DFT results

orthorhombic Co4FeIr [Pmmm] | OFR2 (remark: not the ground state; doubtful: it includes the strain energy of another functional's geometry) | energy of formation 0.06 eV per atom
Ir2PdSn4 [R-3m], (10-11) surface, 10.8 Å film | DFT-PBEsol | work function 4.35 eV
stannite CdCu2Se4Sn, point defect Ru_Cu, 1 in every 8 substituted | GAM (remark: doubtful) | net spin moment of the cell 0.002 μB | largest spin moment on one atom 0.000 μB
monoclinic Pd4Rh [C2/m] | DFT-r2SCAN | lattice constant a 4.767 Å | lattice constant b 2.752 Å | lattice constant c 11.29 Å | density 11.97 g/cm³ | mean distance to the nearest neighbour 2.722 Å | mean distance from Rh to its 12 nearest neighbours 2.727 Å
tetragonal CuF5Fr2 [P4/mmm] | TASK | density of states within about 0.4 eV of the Fermi level 0.281 states/eV per atom | spin polarisation near the Fermi level 48.56 % | largest spin moment on one atom 1.000 μB
MgMnPd6 [I4mm], (100) surface, 9.7 Å film | DFT-HSE06 | density of states within about 0.2 eV of the Fermi level 0.378 states/eV per atom | spin polarisation near the Fermi level -37.24 % | largest spin moment on one atom 4.520 μB
cubic NiRhScZn [F-43m], point defect Pd_Ni, 1 in every 8 substituted | DFT-r2SCAN | density of states within about 0.4 eV of the Fermi level 0.445 states/eV per atom
monoclinic As3Ga3In2Sb2 [Cm], (010)-oriented surface, d_slab = 8.5 Å | vdW-DF2 | calculated band gap 0.72 eV
Sc5Ga2N7 [C2/m], neutral N vacancy (site 4 of 4), 42-atom cell, from the pure elements | DFT-HSE06 (remark: doubtful: it includes the strain energy of another functional's geometry) | defect formation energy 3.17 eV
orthorhombic Au2I4RbTl [I222], (001)-oriented surface, d_slab = 4.3 Å | PET-MAD-S 1.6 (machine-learned potential) | surface energy 0.11 J/m²
tetragonal Ba4S5Sn [I4/m] | PET-OMat-S (machine-learned potential) | bulk modulus 42 GPa
Te2Se [R3m], neutral Te vacancy (6-fold site), 48-atom cell, Te-rich | DFT (LDA) (remark: doubtful: it includes the strain energy of another functional's geometry) | defect formation energy 0.95 eV
Zn3Al2Zr3N8 [Cm], neutral Zn interstitial, 32-atom cell, from the pure elements | DFT-r2SCAN | defect formation energy 2.93 eV
rhombohedral Cl6NaTl2Y [R-3], neutral point defect V_Y, 40-atom supercell | AM05 | calculated widest gap near the Fermi level 2.523 eV | calculated gap between filled and empty levels 0.367 eV
trigonal Al5Ga [P-3m1], (10-10)-oriented surface, d_slab = 7.4 Å | DFT-r2SCAN | density of states within about 0.2 eV of the Fermi level 0.396 states/eV per atom
rhombohedral AlCZr2 [R-3m] | r2SCAN+SOC | density of states within about 0.2 eV of the Fermi level 0.302 states/eV per atom | mean Fermi velocity 5.269 10⁵ m/s
triclinic AlInSe2 [P-1], (010)-oriented surface, d_slab = 20.2 Å | DFT (LDA) | electron affinity 4.38 eV
V2WMoS8 [P3m1], neutral Mo-on-V antisite (site 1 of 2), 36-atom cell | DFT-r2SCAN | density of states within about 0.4 eV of the Fermi level 0.191 states/eV per atom | spin polarisation near the Fermi level -43.47 % | net spin moment of the cell 4.428 μB | largest spin moment on one atom 0.947 μB
monoclinic Al2S3Se2 [C2/m] | rev-vdW-DF2 | mean electron mass 0.27 electron masses
fergusonite LuNbO4 [C2/c], point defect P_O (4-fold site), 6.25% P doping | DFT-HSE06 | lattice constant a 7.243 Å | lattice constant b 11.17 Å | lattice constant c 5.134 Å | mean distance from the doped site to its nearest neighbour 2.415 Å | change in volume per atom 7.386 %
rhombohedral Cs2Cu3F12Hf [R-3m], neutral point defect F_i, 36-atom supercell | HSE12s (remark: not the ground state) | calculated gap between filled and empty levels 0.054 eV | net spin moment of the cell 7 μB | largest spin moment on one atom 1.238 μB
RhPt2Zn [Cmmm], neutral Zn vacancy, 32-atom cell, from the pure elements | BEEF-vdW (remark: doubtful: it includes the strain energy of another functional's geometry) | defect formation energy 1.40 eV
monoclinic CuPt4 [C2/m] | AM05 (remark: doubtful: the average over energy may be far from the value at the Fermi level itself, and can even change the other way) | density of states within about 0.4 eV of the Fermi level 1.125 states/eV per atom
triclinic AuBr6K [P-1], point defect Ba_K, 1 in every 4 substituted | DFT-r2SCAN | lattice constant a 5.209 Å | lattice constant b 7.251 Å | lattice constant c 7.781 Å | mean distance from the doped site to its 10 nearest neighbours 3.497 Å | change in volume per atom -0.740 %